First-principles data

1. GaAl2P3 (Imm2), on the lattice of GaAl2As3: DFT-PBEsol mean distance to the nearest neighbour 2.457 Å, mean distance from the P site to its 4 nearest neighbours 2.458 Å
2. 4H-Au (P6_3/mmc, No. 194), ε_[0001] = -1.5%, uniaxial: DFT-PBEsol lattice constant a 2.908 Å, lattice constant c 9.431 Å, density 18.95 g/cm³, mean distance to the nearest neighbour 2.894 Å, shortest distance from Au to its first shell of neighbours 2.894 Å, longest distance from Au to its first shell of neighbours 2.908 Å; vs expt.: unstrained Au (native gold, Fm-3m): density 19.3 g/cm³
3. MgSnGe2O4 (Cm, No. 8): DFT (LDA) (remark: doubtful) hole mass (harmonic mean over directions) 1.256 m_e
4. lead strontium tantalum oxide PbSrTa2O6 (P4/mmm, No. 123), biaxially strained by +1.5% in the (110) plane: DFT-r2SCAN strain normal to the (110) plane -1.666 %
5. Pd-Ag-Sn compound Pd3Ag3Sn2 (Pm, No. 6): PET-OMat-S (machine-learned potential) formation energy -0.08 eV/atom
6. HfV4S5Se5 (P3m1, No. 156), under 2 GPa: PBE+D3(BJ) (remark: doubtful) net magnetic moment 0.20 μB/atom
7. PdNiGeSi (Pm, No. 6): DFT-PBEsol formation energy -0.51 eV/atom
8. Mo-Ag compound MoAg (Cmmm, No. 65): DFT-PBEsol density of states within about 0.2 eV of the Fermi level 0.654 states/eV per atom, mean Fermi velocity 5.909 10⁵ m/s, shear modulus (Hill average) 55.95 GPa, Young's modulus (Hill average) 153.2 GPa, Poisson's ratio (Hill average) 0.370, longitudinal speed of sound in a polycrystal 5.018 km/s
9. CsMnI3 (P63/mmc), +1.2% shear strain between [1-100] and [0001]: DFT-PBE net magnetic moment 0.00 μB/atom
10. Ba2OCl2 (Cmmm, No. 65): MACE-MPA-0+D3(BJ) (machine-learned potential) volume 28.5 Å³/atom
11. ordered HgS0.6Se0.4 (R3m, No. 160): MACE-MPA-0 (machine-learned potential) volume 28.7 Å³/atom
12. CrBiO4 (Cmcm): DFT-PBE density of states within about 0.4 eV of the Fermi level 0.311 states/eV per atom, spin polarisation near the Fermi level 91.01 %, largest spin moment on one atom 1.221 μB